{"compound": "Sr3CoZnO6 (strontium cobalt zinc oxide)", "space_group": "R-3c", "system": "Al_Zn, 1 out of 4", "method": "DFT (PBEsol)", "remark": "doubtful", "substitutional energy [eV]": -4.19}
{"compound": "Sr-Mg-In compound SrMg6In2", "space_group": "P4/mmm", "method": "r2SCAN+SOC", "remark": "doubtful: it includes the strain energy of another functional's geometry", "heat of formation [eV/atom]": -0.20}
{"compound": "In2Ga5Sb7 (indium gallium antimonide)", "space_group": "I-4m2", "system": "Hg_Ga (site 2 of 3), 1 out of 10", "method": "DFT (PBEsol)", "substitutional energy [eV]": 0.74}
{"compound": "ScZnSn", "space_group": "Pnma", "system": "(010) surface, 6.4 Å film", "method": "DFT (PBEsol)", "electron work function [eV]": 4.16}